DFT results

compound & space group & system & functional & result \\
\hline
GeLi2Lu2Pd2Si & P3m1 & 3:3 superlattice & DD-PBE0 & theoretical band gap 0.54 eV \\
CuPdSe2Te2 & P2/m & 3:3 superlattice & r2SCAN meta-GGA & average nearest-neighbor distance around Te (CN = 3) 2.704 Å; average nearest-neighbor distance around Se (CN = 3) 2.538 Å \\
ZnSnTe2 & R-3m & 2 + 2 superlattice & r2SCAN meta-GGA & volume 27.6 A^3/atom \\
Al2Ni & Fm-3m & - & MACE-MPA-0 (machine-learned potential) & longitudinal sound velocity v_l (polycrystalline) 6.562 km s⁻¹; aggregate shear-wave velocity V_S 3.546 km s⁻¹; Debye temperature from elastic wave velocities 475.6 K \\